## VNi4Pt4 in P1
r2SCAN results
net magnetization: 0.27 Bohr magnetons per atom

## Rh1 Sc4 Zn1 in F$\bar{4}$3m
r2SCAN results
net magnetization: 0.00 Bohr magnetons per atom

## CuNiS4 in C2/c
r2SCAN+rVV10 results
net magnetization: 0.14 Bohr magnetons per atom

## Li2MnSnBr6 in R3
r2SCAN+U+rVV10 results
net magnetization: 0.00 Bohr magnetons per atom

## Co1 Cs2 Pd2 Se4 in Fmmm
r2SCAN+rVV10 results
net magnetization: 0.00 Bohr magnetons per atom

## Hf6FeCo5 in Immm
r2SCAN results
net magnetization: 0.42 Bohr magnetons per atom

## Cd1 Cl9 Cu7 K1 O8 Se2 in C2/m
r2SCAN results
net magnetization: 0.00 Bohr magnetons per atom

## Mg5 Sc6 Tl1 in Cmmm
r2SCAN results
net magnetization: 0.00 Bohr magnetons per atom

## Ti2Co5GaB2 in P4/mbm
r2SCAN results
net magnetization: 0.15 Bohr magnetons per atom

## LiNpSbS4 in Imma
r2SCAN+rVV10 results
net magnetization: 0.00 Bohr magnetons per atom

## Y8CoZn2 in C2/m
r2SCAN results
net magnetization: 0.00 Bohr magnetons per atom

## Pd2PtAu in R3m
r2SCAN results
net magnetization: 0.21 Bohr magnetons per atom